Calculated properties

clean Ru(0001) surface, reaction Ru(tmm)(CO)3 → Ru(tmm)(CO)2* + CO* (Ru(tmm)(CO)3 = tricarbonyl(trimethylenemethane)ruthenium) at a full inhibitor layer of ethanol (bound by EtOH → C2H5O* + ½ H2; 5.7 per nm²), less one molecule per cell,, 1.57 nm² cell, gas at 10 Pa | transition-state theory on rev-vdW-DF2//r2SCAN+rVV10 (remark: not checked against measurements; from a constrained structure, not a true saddle; the inhibitors move aside, over an unknown barrier; the rate leaves out the wait in a deeper state, so may be far too fast; the top may be a constrained point on the way into the layer; with estimated vibrations) | log10 of the net rate per site in s⁻¹, ignoring competing reactions (150 °C): -7.3 | log10 of the net rate per site in s⁻¹, ignoring competing reactions (250 °C): -6.2 | log10 of the net rate per site in s⁻¹, ignoring competing reactions (350 °C): -5.5
Ga-substituted polar orthorhombic Hf0.5Zr0.5O2 with Ga on 6.25% of cation sites and 1.56% of the O sites vacant to compensate it, (001) film at +2% biaxial strain, one quasi-random Hf15Zr15Ga2O63 cell, single domain, axis 1 the long one and 3 along the polarization as counted from fluorite | PBEsol (remark: not checked against measurements) | elastic constant C44: 69 GPa | elastic constant C55: 45 GPa | elastic constant C66: 80 GPa
ethylenediamine adsorbed on hydroxylated α-Al2O3(0001), with 15.3 bridging OH per nm², coverage 0.73 per nm², intact | rev-vdW-DF2//r2SCAN+rVV10 (remark: not checked against measurements) | adsorption energy (negative if bound): -0.83 eV
hydroxylated m-ZrO2(-111) with 4.5 bridging OH/nm², reaction [C4H10O3P]H* + HfCl4 → [C4H10O3P]HfCl3* + HCl at a full inhibitor layer of butylphosphonic acid (bound by BuPO3H2 + OH* → PC4H10O3* + H2O; 4.5 per nm²), 1.33 nm² cell | r2SCAN+rVV10 (remark: an unconfirmed saddle; the reference layer relaxed to a lower form) | Bader charge of the reacting O atom at the transition state: -1.43 e | Bader charge of the reacting H atom at the transition state: 0.50 e | Bader charge of the reacting Hf atom at the transition state: 2.48 e | Bader charge of the reacting Cl atom at the transition state: -0.52 e
perovskite-type NdScO3, stress-free, space group Pnma, pseudocubic axes a ≤ b ≤ c | PBEsol | lattice constant a: 3.985 Å | lattice constant b: 4.000 Å | lattice constant c: 4.000 Å | volume per formula unit: 63.71 Å³
bare (001) face of TiSi2 in the C54 structure (Strukturbericht notation), reaction [C6H6N]* + MoO2Cl2 → Cl* + [C6H6N]MoO2Cl* at a full inhibitor layer of aniline (bound by aniline → C6H6N* + H*; 4.5 per nm²), 1.57 nm² cell | rev-vdW-DF2//r2SCAN+rVV10 (remark: not checked against measurements; from a constrained structure, not a true saddle; the slab has a lower form; the top may be a constrained point on the way into the layer) | transition-state energy (relative to the separated reactants): 0.84 eV
polar o-phase (Pca21) HfO2 (010) film with 6 layers of metal ions and vacuum on both sides, polar axis c, with 1 × (O added as a peroxide) on each face per 26 Å² cell | LDA on r2SCAN+rVV10 geometries (remark: not checked against measurements) | surface energy (mean of both faces, relative to the crystal and free O2 at 0 K): 2.10 J/m2 | energy relative to the bulk monoclinic (P21/c) phase and free O2 at 0 K: 623.1 meV per cation | energy of the crystal that it was cut from relative to the bulk monoclinic (P21/c) phase: 48.6 meV per cation | energy change from the bare film (per O added as a peroxide, taking up O2, negative if favorable): -0.054 eV | magnitude of the difference between its faces' vacuum levels: 0.00 eV
amorphous indium gallium zinc oxide with an atomic ratio of In:Ga:Zn = 1:1:4, O atom (neighbours Ga at 1.86 Å (which has 4 O), Zn at 1.94 Å (4 O), In at 2.21 Å (5 O); 2.61 Å from the defect) at an O vacancy (charge +2; the missing O was bonded to 2 In and 2 Zn; nearest metals Zn at 2.4 Å, In at 2.4 Å, In at 2.4 Å, Zn at 2.9 Å and Zn at 3.4 Å), 1 eV broadening, energy scale calibrated to ZnO's measured peak | r2SCAN with a full core hole (remark: not checked against measurements; a learned potential made the glass) | peak cross-section of the O K-edge absorption (1st of 2 peaks): 1.05 Mb | peak cross-section of the O K-edge absorption (2nd of 2 peaks): 0.38 Mb
amorphous InGaZnO4 (a-InGaZnO4), In atom (neighbours O at 2.05, 2.08, 2.12, 2.13 and 2.45 Å; nearest metal Ga at 3.03 Å; 4.11 Å from the defect) at an O vacancy (charge +1; the missing O was bonded to 1 In and 3 Zn; nearest metals Zn at 2.0 Å, In at 2.1 Å, Zn at 2.2 Å, Zn at 2.5 Å and Zn at 3.4 Å) | LAK on r2SCAN geometries (remark: a learned potential made the glass; it may ionize in a larger cell; this form is never the stable one in HSE06) | net s spin on the atom (in its PAW sphere): 0.004 electrons | net p spin on the atom (in its PAW sphere): 0.001 electrons | net d spin on the atom (in its PAW sphere): 0.000 electrons
gas-phase dissociation HfF4(NCMe)⁻ → HfF3(NCMe)⁻ + F, NCMe: acetonitrile | ωB97M-V//ωB97X-D3(BJ) (remark: not checked against measurements) | dissociation energy at 0 K: 6.11 eV
ZnO (zinc oxide) in P63mc, #186, γ-line for a rigid shift of 1/3[1-100] on the (0001) plane, in the glide set, with 10×10²⁰ free holes per cm³ | HSE06 on r2SCAN geometries (remark: not checked against measurements) | unstable stacking fault energy (relaxed only along the normal): 982 mJ/m² | fault energy after the whole slip (relaxed only along the normal): 80.3 mJ/m²
β-silicon carbide, Fe interstitial defect (Fe(i)) | DD-RSH-CAM (remark: a lower state may be missing; a charge may not be stable; this method missed its lab check on levels) | zero phonon line (hole capture at charge +1): 1.45 eV | relaxation energy (hole capture at charge +1): 0.43 eV | mean phonon energy (hole capture at charge +1): 95 meV | lower bound on the Huang Rhys factor (hole capture at charge +1): 4.5 | classical barrier to nonradiative capture (hole capture at charge +1): 0.62 eV | emission peak if radiative (hole capture at charge +1): 1.02 eV
amorphous indium gallium oxide with an atomic In:Ga ratio of 2:1, In atom (bonded to 6 O; 3.58 Å from the defect) at interstitial H (charge +1; as a hydroxyl; nearest metals In at 2.6 Å, In at 2.6 Å, In at 2.9 Å, In at 3.2 Å and Ga at 3.4 Å) | r2SCAN (remark: such values missed their lab check, which had only other elements; a learned potential made the glass) | quadrupole coupling C_Q of ¹¹⁵In: -314 MHz | field-gradient asymmetry η: 0.21
Pca2₁ Hf0.5Zr0.5O2 with 6.25% Ce on the cation sites, (111) film at +1% biaxial strain, one quasi-random Hf15Zr15Ce2O64 cell, uniform polarization reversal with oxygen crossing the cation planes, through Pbcm | LDA (remark: not checked against measurements) | switching barrier: 157.4 meV per formula unit | energy of the reversed state relative to the start, with the dopants left in place: -3.3 meV per formula unit | spontaneous polarization (half the charge switched along c): 69.8 μC/cm²
polar orthorhombic (Pca21) Hf0.5Zr0.5O2 with Y on 3.12% of the cation sites and H on 1.56% of the anion sites, stress-free, one quasi-random Zr16Hf15YO63H cell, single domain, axis 1 the long one and 3 along the polarization as counted from fluorite | HSE06 (remark: not checked against measurements) | elastic constant C11: 361 GPa | elastic constant C22: 408 GPa | elastic constant C33: 401 GPa | elastic constant C23: 131 GPa | elastic constant C13: 104 GPa | elastic constant C12: 139 GPa
protolytic equilibrium [PO(OH)3] ⇌ [PO2(OH)2]⁻ + H⁺ in aqueous medium | r2SCAN-D4/SMD//B3LYP-D4 with 12 explicit outer waters (remark: the same calculation in ωB97M-V/SMD missed its lab check; the method's mean absolute error on like measurements is 2.6 log units) | pKa at 25 °C: -0.3